DFT results

Formula  Space group  Case  Functional  Result
Sc2AlN3  I4/mmm  +0.75% uniaxial strain along [001]  SCAN  E(ε) − E(0) 0.586 meV/atom; uniaxial stress σ (positive in tension) 2.482 GPa
PdAl<sub>2</sub>  Fm-3m  +2.4% biaxial strain in the (001) plane  MEAM (force field)  E(ε) − E(0) 6.234 meV/atom; average of the two in-plane principal stresses (tension taken as positive) 2.655 GPa
LaPt<sub>2</sub>AgSi<sub>2</sub>  P-3m1  -  HISS  calculated energy band gap 0.0 eV
Li2PtO3  C2/m  at 15 GPa  GGA-PBEsol  static relative permittivity 12